Simulation summary

hydroxylated monoclinic HfO2(-111), with 2.3 terminal OH and 2.3 bridging OH per nm², gain peak (mostly the O-H stretch of hydrogen-bonded OH bonded to two Hf) in the infrared difference spectrum (after less before, reacting groups only, field normal to the surface, 20 cm-1 line width) of the step OH* + MeSO3H → O3SMe* + H2O, 1.3 nm² cell by r2SCAN+rVV10 (remark: not checked against measurements; the product may have lower forms) => IR intensity increase ΔI per cell, as one line of the same peak height 74 km/mol
silicon (001) (clean, 2x1 reconstruction), gain peak (mostly the Si-H stretch of SiH3 bonded to Si; the 2nd highest in wavenumber of 3 such) in the infrared difference spectrum (after less before, reacting groups only, field normal to the surface, 20 cm-1 line width) of the step Si2H6(g) → Si2H5* + H* (at neighbouring atoms of two dimers in one row (bare Si and bare Ge)), slab model with a cell area of 2.4 nm² by r2SCAN+rVV10 (remark: not checked against measurements; the product may have lower forms) => IR intensity increase ΔI per cell, as one line of the same peak height 15 km/mol